Compound & Space group & Case & Method & Density of states within about 0.4 eV of the Fermi level [states/eV per atom] \\
\hline
Ir$_{3}$VY$_{2}$ & R$\bar{3}$m & point defect Ir$_\text{V}^{×}$, 24-atom supercell & HSE & 0.528 \\